formula	system	method	remark	result
second intermediate that forms as HF cleaves the Si–N bond of an aqueous SiF<sub>3</sub>-N(SiH<sub>3</sub>)<sub>2</sub> cluster representing silicon nitride	1 further explicit water, etchant at 1 mol/L, associative path; at this point: adduct	ωB97M-V/SMD//B3LYP-D4	-	Si–N(leaving group) Wiberg bond index 0.46; intrinsic atomic orbital (IAO) charge on the Si center 2.06 e; intrinsic atomic orbital (IAO) charge of the departing nitrogen -1.12 e
first transition state for Si-N bond cleavage in the silicon nitride cluster model Si(OH)<sub>3</sub>-NHSiH<sub>3</sub> by H<sub>3</sub>PO<sub>4</sub> in water	no further explicit waters, etchant at 1 mol/L, associative path; at this point: Si-O forms	ωB97M-V/SMD//B3LYP-D4	-	Si–N(leaving group) Wiberg bond index 0.56; intrinsic atomic orbital (IAO) charge on the Si center 1.91 e; intrinsic atomic orbital (IAO) charge of the departing nitrogen -0.95 e; WBI of the forming Si–O bond 0.05
second intermediate species in hydrolytic Si–N bond scission aided by H<sub>3</sub>PO<sub>4</sub> in Si(OH)<sub>3</sub>-NHSi(NH<sub>2</sub>)<sub>3</sub> (a molecular model of silicon nitride) in aqueous medium	3 further explicit waters, etchant at 1 mol/L, associative path; at this point: adduct	ωB97M-V/SMD//B3LYP-D4	-	Si–N(leaving group) Wiberg bond index 0.70; intrinsic atomic orbital (IAO) charge on the Si center 1.83 e; intrinsic atomic orbital (IAO) charge of the departing nitrogen -1.19 e
first intermediate in the aqueous cleavage of the Si-N bond of Si(OSiH3)2(NH2)-NHSiH3 (a cluster model of silicon oxynitride) by H3PO4 with H3O⁺	3 further explicit waters, etchant at 1 mol/L, its parts already together, associative path; at this point: adduct	ωB97M-V/SMD//B3LYP-D4	-	Si–N(leaving group) Wiberg bond index 0.73; intrinsic atomic orbital (IAO) charge on the Si center 1.81 e; intrinsic atomic orbital (IAO) charge of the departing nitrogen -1.15 e
IM3 in the hydrolysis of the Si-N bond of Si(NH<sub>2</sub>)<sub>3</sub>-NH<sub>2</sub> (Si₃N₄ cluster model) by water with H<sub>3</sub>PO<sub>4</sub> as helper, in aqueous solution	3 further explicit waters, etchant at 1 mol/L, associative path; at this point: adduct	ωB97M-V/SMD//B3LYP-D4	-	Si–N(leaving group) Wiberg bond index 0.86; intrinsic atomic orbital (IAO) charge of the departing nitrogen -1.03 e
first TS of aqueous Si–N scission in the silicon nitride cluster model Si(NH<sub>2</sub>)F<sub>2</sub>–NHSiH<sub>3</sub> by H<sub>3</sub>PO<sub>4</sub> with H<sub>3</sub>O⁺	3 further explicit waters, etchant at 1 mol/L, its parts already together, associative path; at this point: Si-O forms	ωB97M-V/SMD//B3LYP-D4	the vibrations don't confirm a saddle	Si–N(leaving group) Wiberg bond index 0.90; intrinsic atomic orbital (IAO) charge on the Si center 2.02 e; intrinsic atomic orbital (IAO) charge of the departing nitrogen -1.21 e
third intermediate in the aqueous cleavage of the Si-N bond of Si(NH2)F2-NHSiH3 (a cluster model of silicon nitride) by HF with HCl	3 further explicit waters, etchant at 1 mol/L, its parts already together, associative path; at this point: adduct	ωB97M-V/SMD//B3LYP-D4	-	Si–N(leaving group) Wiberg bond index 0.48; intrinsic atomic orbital (IAO) charge on the Si center 1.93 e; intrinsic atomic orbital (IAO) charge of the departing nitrogen -0.93 e; new-bond Si–O Wiberg index 0.45
fourth intermediate in the aqueous cleavage of the Si-N bond of Si(NH2)2(OH)-NHSiH3 (a cluster model of silicon nitride) by OH⁻	6 further explicit waters, etchant at 1 mol/L, associative path; at this point: adduct	ωB97M-V/SMD//B3LYP-D4	-	Si–N(leaving group) Wiberg bond index 0.37; intrinsic atomic orbital (IAO) charge on the Si center 1.75 e; intrinsic atomic orbital (IAO) charge of the departing nitrogen -0.93 e
third transition state in the aqueous cleavage of the Si-N bond of Si(NH2)(OH)2-N(SiH3)2 (a cluster model of silicon nitride) by HO2⁻ (keeping its O-O bond)	3 further explicit waters, etchant at 1 mol/L, associative path; at this point: Si-O forms	ωB97M-V/SMD//B3LYP-D4	-	Si–N(leaving group) Wiberg bond index 0.62; intrinsic atomic orbital (IAO) charge on the Si center 1.78 e; intrinsic atomic orbital (IAO) charge of the departing nitrogen -1.33 e; WBI of the forming Si–O bond 0.14
the second transition state in the aqueous cleavage of the Si-N bond of SiF3-N(SiH3)2 (a cluster model of silicon nitride) by HF2⁻	no further explicit waters, etchant at 1 mol/L, associative path; at this point: Si-F forms and H transfer	ωB97M-V/SMD//B3LYP-D4	-	Si–N(leaving group) Wiberg bond index 0.52; intrinsic atomic orbital (IAO) charge on the Si center 2.01 e; intrinsic atomic orbital (IAO) charge of the departing nitrogen -1.19 e; WBI of the forming Si–F bond 0.12
the seventh transition state in the aqueous cleavage of the Si-N bond of Si(NH2)3-N(SiH3)2 (a cluster model of silicon nitride) by HF with H3PO4	3 further explicit waters, etchant at 1 mol/L, its parts already together, associative path; at this point: Si-O breaks	ωB97M-V/SMD//B3LYP-D4	-	Si–N(leaving group) Wiberg bond index 0.73; intrinsic atomic orbital (IAO) charge on the Si center 1.73 e; intrinsic atomic orbital (IAO) charge of the departing nitrogen -1.33 e
second transition-state structure of Si-N bond rupture in aqueous Si(NHSiH<sub>3</sub>)(NH<sub>2</sub>)<sub>2</sub>-NH<sub>2</sub> (Si₃N₄ cluster) by HF with added HCl	3 further explicit waters, etchant at 1 mol/L, its parts already together, associative path; at this point: 2 H transfers	ωB97M-V/SMD//B3LYP-D4	-	Si–N(leaving group) Wiberg bond index 0.87; intrinsic atomic orbital (IAO) charge on the Si center 1.73 e; intrinsic atomic orbital (IAO) charge of the departing nitrogen -1.03 e